Simulation summary

PBEsol on rescaled r²SCAN geometries gives an unsupported Ø 1.02 nm nanowire with [010] axial orientation, made of TiSi in No. 62 (20 atoms per unit cell, composition Ti10Si10) a highest atom-resolved magnetic moment of 0.57 μB, a minimum atomic magnetic moment m_min (negative when opposite to the largest moment) of -0.50 μB and a net magnetic moment per 20-atom cell (sum of atomic moments) of 0.31 μB.

PBEsol on rescaled r²SCAN geometries predicts that an unsupported Ø 0.46 nm nanowire with [10-10] axial orientation, made of Al3Ir in No. 194 (8 atoms per unit cell, composition Al6Ir2) (remark: partly reconstructed from the ideal cut) has a highest atom-resolved magnetic moment of 0.06 μB, a minimum atomic magnetic moment m_min (negative when opposite to the largest moment) of 0.03 μB and a net magnetic moment per 8-atom cell (sum of atomic moments) of 0.30 μB.

RPBE on rescaled PBEsol geometries predicts that a freestanding (110) thin film (t = 1.84 nm) of Co in No. 225 (15-atomic-layer-thick film) (remark: a lower magnetic state may have been missed) has a highest atom-resolved magnetic moment of 1.86 μB, a minimum atomic magnetic moment m_min (negative when opposite to the largest moment) of 1.67 μB and a net magnetic moment per 15-atom cell (sum of atomic moments) of 25.80 μB.

PBEsol on rescaled r²SCAN geometries gives a freestanding (112) thin film (t = 1.83 nm) of Al3Ti in No. 139 (D0₂₂ structure, 8 atomic layers) (remark: functionals differ widely on its moments) a highest atom-resolved magnetic moment of 0.00 μB.

PBEsol on rescaled r²SCAN geometries gives a free-standing 1.32 nm diameter [100] nanowire of ScAl in Pm-3m (24 atoms per repeat, as Al12Sc12) a highest atom-resolved magnetic moment of 0.10 μB, a minimum atomic magnetic moment m_min (negative when opposite to the largest moment) of -0.01 μB and a net magnetic moment per 24-atom cell (sum of atomic moments) of 0.22 μB.

PBEsol on rescaled r²SCAN geometries gives a freestanding (101) thin film (t = 1.88 nm) of Os2Al3 in No. 139 (31 atomic planes, both surfaces truncated at the Al plane 0.59 Å above the next Al plane) (remark: functionals differ widely on its moments) a highest atom-resolved magnetic moment of 0.00 μB.

r2SCAN predicts that (111) cleavage through a layer of substitutional Mn on Cu sites in Cu in No. 225 (9.04 Mn atoms/nm² (1 per 2 primitive surface cells), charge-neutral supercell, cleaved between atomic layers 2.06 Å apart) has a largest local moment μ_max for a cleavage gap opened by 2.2 Å without relaxation of 3.75 μB and a maximum atomic moment m_max in the large-separation limit of rigid cleavage of 3.76 μB.

r2SCAN predicts that an unsupported Ø 0.92 nm nanowire with [110] axial orientation, made of Nb3Al in No. 223 (28 atoms per unit cell, composition Al7Nb21) (remark: magnetic here, unlike the bulk, perhaps spuriously; functionals differ widely on its moments) has a highest atom-resolved magnetic moment of 0.29 μB, a minimum atomic magnetic moment m_min (negative when opposite to the largest moment) of -0.20 μB and a net magnetic moment per 28-atom cell (sum of atomic moments) of 0.76 μB.